bare amorphous InGaZnO4, surface Zn atom (bonded to 3 O, and to F of the adsorbate; 1.6 Å below the adsorbate-free surface's top heavy atom) beside intact adsorbed BF3, coverage 0.86 per nm² by PBEsol ΔSCF on r2SCAN+rVV10 geometries (remark: its lab check passed, but had no case like this; one small patch, and a learned potential made the glass) => ΔBE(Zn 2p3/2) vs. the substrate peak 0.50 eV